We ran r²SCAN+U on FeHfS3O12 (Cc) and found that its average net Bader charge per Fe atom is 1.64 e, its average net Bader charge per Hf atom is 2.86 e, its average net Bader charge per S atom is 4.15 e and its average net Bader charge per O atom is -1.41 e. When ordered Hf0.5Zr1.5BiP (P3m1) is calculated with DFT (r2SCAN), the calculated bandgap is 0.00 eV.